Calculated properties

| Formula | Symmetry | Case | Method | Remark | Result |
|---|---|---|---|---|---|
| W3TaS5Se3 | P3m1 | in the W3VS5Se3 lattice | rev-vdW-DF2 | - | nearest-neighbor distance averaged over all atoms 2.466 angstrom; mean distance between the tantalum site and the 6 closest atoms 2.506 angstrom |
| InGaAl2O6 | Cm | - | SevenNet-0 (machine-learned potential) | without LO-TO splitting | maximum zone-center phonon frequency (no LO-TO splitting) 785 1/cm |